First-principles data

* diamond cubic Si (space group Fd-3m), Al on Si's site, in its lowest form at each charge: HSE06 hybrid DFT relaxation volume (charge -1, Fermi level at the valence band top) 5.4 Å³, relaxation volume (charge -1, Fermi level at the conduction band bottom) 8.3 Å³, slope of the formation energy with tensile biaxial strain in the (001) plane (charge -1, Fermi level at the valence band top) -42 meV/%, slope of the formation energy with tensile strain under uniaxial stress along [110] (charge -1, Fermi level at the valence band top) -20 meV/%
* HZO (space group Pc), vacant O site, ordered phase of the alloy, minimum-energy defect configuration at each q: DD-r2SCAN (remark: not checked against measurements) relaxation volume (charge 0) -1.8 Å³, slope of the formation energy with tensile biaxial strain in the (001) plane (charge 0) 8 meV/%, slope of the formation energy with tensile strain under uniaxial stress along [100] (charge 0) 9 meV/%
* RhAl (space group Pm-3m), F trapped at a vacancy of Rh, F next to 2 Al: r2SCAN meta-GGA (remark: rough, from a coarse k-mesh) relaxation volume 0.5 Å³
* zirconium trialuminide (space group I4/mmm), vacant Al site, Al on 4e sites, Al3Zr prototype (D0_23): r2SCAN meta-GGA relaxation volume (200-site supercell) -1.8 Å³, distance from the vacant site to the nearest Zr atom 2.85 Å
* 3C-silicon carbide (space group F4̄3m), Zn substitutional on Si, most stable configuration of each charge state: HSE06 hybrid DFT (remark: not checked against measurements) relaxation volume (charge -1, Fermi level at the valence band top) 5.6 Å³, relaxation volume (charge -1, Fermi level at the conduction band bottom) 6.0 Å³, slope of the formation energy with tensile biaxial strain in the (001) plane (charge -1, Fermi level at the valence band top) -107 meV/%, slope of the formation energy with tensile strain under uniaxial stress along [110] (charge -1, Fermi level at the valence band top, minimum over orientations) -78 meV/%, slope of the formation energy with tensile strain under uniaxial stress along [110] (charge -1, Fermi level at the valence band top, maximum over orientations) -36 meV/%
* aluminum (space group Fm3̄m), interstitial B: r2SCAN meta-GGA relaxation volume (216-site supercell) 11.6 Å³, distance from the defect atom to the nearest Al atom 2.12 Å
* monoclinic hafnium oxide, interstitial As, in the lowest-lying minimum on its diffusion path: HSE06 hybrid DFT (remark: not checked against measurements) relaxation volume (charge +3, Fermi level at the valence band top) 18.2 Å³, relaxation volume (charge +3, Fermi level at the conduction band bottom) 18.4 Å³
* α-Al2O3 (space group R-3c), F on O's site next to a vacancy of O, in the lowest form on its migration path: DFT (PBEsol) (remark: a rival form or path lies close; not checked against measurements) relaxation volume (charge +1, Fermi level at the valence band top) -0.2 Å³, relaxation volume (charge +1, Fermi level at the conduction band bottom) 8.0 Å³
* periclase (magnesium oxide), Co substitutional on Mg, most stable configuration of each charge state: DD-r2SCAN (remark: not checked against measurements) relaxation volume (charge -1, Fermi level at the valence band top) 3.6 Å³, relaxation volume (charge -1, Fermi level at the conduction band bottom) -6.8 Å³
* C54 titanium disilicide, complex of a Sn substitutional on Ti and a vacant Ti site, in the lowest-lying minimum on its diffusion path: r2SCAN meta-GGA (remark: a rival form or path lies close; not checked against measurements) relaxation volume 8.5 Å³
* monoclinic ZrO2 (space group P21/c), N on O's site next to interstitial H, in its lowest form at each charge: r2SCAN meta-GGA (remark: not checked against measurements) relaxation volume (charge 0) 0.4 Å³, slope of the formation energy with tensile biaxial strain in the (001) plane (charge 0) -87 meV/%, slope of the formation energy with tensile strain under uniaxial stress along [100] (charge 0) -1 meV/%
* MnP-type nickel monosilicide (space group Pnma), complex of an As substitutional on Si and a vacant Si site, in the lowest-lying minimum on its diffusion path: DFT (PBEsol) (remark: not checked against measurements) relaxation volume -1.4 Å³